HSEsol gives NbRh$_3$Ga$_2$ (P4/mmm, no. 123) (remark: without LO-TO splitting) a highest phonon wavenumber at q = 0 (without LO–TO splitting) of 255 cm^-1. PBEsol gives NaAgSe (Cmme, no. 67) (remark: without LO-TO splitting) a highest phonon wavenumber at q = 0 (without LO–TO splitting) of 246 cm^-1. PBEsol predicts that LaBiRuAlO$_6$ (R3, no. 146) (at 6 GPa) (remark: without LO-TO splitting) has a highest phonon wavenumber at q = 0 (without LO–TO splitting) of 739 cm^-1. optB88-vdW predicts that AgYS$_2$ (I4$_1$/amd, no. 141) (remark: without LO-TO splitting) has a highest phonon wavenumber at q = 0 (without LO–TO splitting) of 286 cm^-1.